Calculated properties

At the transition-state theory on PBEsol level, a single Mo adatom on two layers of pseudomorphic Rh on Ru(0001) (remark: not checked against measurements; the added element's arrangement is assumed) shows a rate per path of hopping in the easiest direction (25 °C) of 2800 s⁻¹, a rate per path of hopping in the easiest direction (100 °C) of 190000 s⁻¹, a rate per path of hopping in the easiest direction (250 °C) of 2.3e+07 s⁻¹ and a rate per path of hopping in the easiest direction (400 °C) of 3.4e+08 s⁻¹. At the r²SCAN level, an O atom (bonded to 2 In and 1 Ga; to 2 In and 2 Ga without the defect; 2.08 Å from the defect) at an O vacancy holding one H (charge -1; as H on metal; the missing O was bonded to 2 In and 1 Ga; nearest metals In at 1.4 Å, In at 1.9 Å, Ga at 2.2 Å, In at 3.4 Å and In at 3.4 Å) in amorphous In-Ga-O with In:Ga = 2:1 (remark: such values missed their lab check; a learned potential made the glass; metals trap two of the electrons, and in HSE06 such forms are almost never as stable as charge +1) shows a quadrupole coupling C_Q of ¹⁷O of 4.51 MHz and a field-gradient asymmetry η of 0.88. According to r²SCAN, β′-AgCd (r2SCAN structure) (remark: the lattice has imaginary phonons at 295 K in one or more functionals) has a mean Fermi velocity of 16.0 ×10⁵ m/s. According to r²SCAN+rVV10//rev-vdW-DF2, the elementary step SiHCH2CHCH2* → CH2CHCH2* + SiH* on Si-terminated RhSi(011) in the MnP structure (b < a < c setting) (remark: the same calculation in rev-vdW-DF2 missed its lab check) has an activation barrier from the adsorbed reactant of 0.49 eV. According to B3LYP-D4/C-PCM with no outer waters, [NbOCl2(OH)(H2O)2](aq) (distorted octahedral, singlet) has a O-H bond length of the most positive H of 0.972 Å, a zero-point energy of 174.1 kJ/mol and a coordination number of Nb of 6. According to r²SCAN, interstitial F in amorphous In-Zn oxide (In:Zn = 1:2) (at a site where it rests at charge -1 as a fluoride ion, with F bonded to In at 2.21 Å, In at 2.26 Å, Zn at 2.28 Å, Fermi level at the conduction band minimum, against ½F2) (remark: a learned potential made the glass; not checked against measurements; one site in one model) has a formation energy (charge -1) of -2.81 eV. At the r²SCAN ΔSCF on r²SCAN+rVV10 geometries level, an F atom (bonded to Si of the surface) of reacted ClF3 (split into ClF2HO (with OH from the slab, with no bond to the surface) and F (on Si)) on (101) surface of α-cristobalite SiO2 with a single-silanol density of 4.9 nm⁻² (coverage 0.61 per nm²) (remark: its lab check passed, but had no case like this; other products may be lower) shows a core-level F 1s binding energy (from the vacuum level of the adsorbate-free surface, calibrated to one measured line) of 692.53 eV. At the HSE06 ΔSCF on r²SCAN+rVV10 geometries level, a C atom (bonded to 3 H and N; C-N 1.47 Å) of intact adsorbed Sn(NMe2)4 on bare amorphous InGaZnO4 (coverage 0.86 per nm²) (remark: its lab check passed, but had no case like this; one small patch, and a learned potential made the glass) shows a core-level C 1s binding energy (from the vacuum level of the adsorbate-free surface, calibrated to one measured line) of 291.78 eV. According to r²SCAN+rVV10, one HF molecule in hydrogenated amorphous silicon carbonitride (SiCN:H) with 39% H (modelled as Si36N22C28H54) (at one cell's bottleneck, centred 1.35 Å from the nearest atom of the undisturbed glass, closest contact H to N 1.97 Å, at the transition state) (remark: the glass is a bond-switching model; for the intact gas, which may also react with the glass; what the saddle joins is unconfirmed; the barrier is only a lower bound for its path; a lower path may be missing) has a Bader charge of the molecule of -0.07 e, a bond length in the molecule of 0.952 Å, a largest displacement of an atom of the glass of 1.74 Å and a strain energy of the glass of 0.58 eV. According to rev-vdW-DF2, SiICH3 adsorbed on Si-terminated C54-TiSi2(111) has a shortest bond from adsorbate Si to surface Ti of 2.52 Å, a shortest bond from adsorbate Si to surface Si of 2.53 Å, a C-H bond length within the adsorbate of 1.10 Å, a C-Si bond length within the adsorbate of 1.89 Å and a Si-I bond length within the adsorbate of 2.56 Å. At the transition-state theory on r²SCAN+rVV10 level, the reaction OH* + aniline → NHPh* + H2O (surface group's replacement) on hydroxylated monoclinic ZrO2(-111), with 4.5 bridging OH per nm² (1.33 nm² cell) (remark: not checked against measurements; the barrier may be largely the molecule's release from another site; the product isn't quite the equation's; the products lie above the transition state) shows a log10 of the rate constant of crossing the barrier in s⁻¹ (from the adsorbed state, 100 °C) of 10.7, a log10 of the rate constant of crossing the barrier in s⁻¹ (from the adsorbed state, 200 °C) of 11.1, a log10 of the rate constant of crossing the barrier in s⁻¹ (from the adsorbed state, 300 °C) of 11.3 and a log10 of the rate constant of crossing the barrier in s⁻¹ (from the adsorbed state, 400 °C) of 11.5. According to ωB97M-V//ωB97X-D3(BJ), gaseous RuH2F⁺ (quintet, rearranged, cation of: fluorodihydridoruthenium) has an electronic energy of the triplet relative to the quintet of 0.15 eV.